Computed values

compound	symmetry	system	theory	N(E) within ~0.2 eV of E<sub>F</sub> [states/eV per atom]	spin polarization near the Fermi level [%]	maximum local spin moment [Bohr magnetons]	energy relative to the unstrained structure [meV/atom]	mean in-plane stress (negative in compression) [GPa]
LaPdMnGe2	I-4m2	+2% biaxial strain in the (110) plane, other dimensions held	r2SCAN+rVV10	0.314	11.23	4.034	10.78	4.254